Computed values

Compound  Space group  Method  Result
MgZnPoTe  Cc  r2SCAN  lowest zone-center optical phonon frequency (negative if imaginary) 45.21 1/cm; orientationally averaged electronic relative permittivity ε_r,∞ 7.060; orientationally averaged refractive index in the long-wavelength limit 2.657
tetragonal In₂SnS  I-42d, #122  r2SCAN  formation enthalpy -0.31 eV atom⁻¹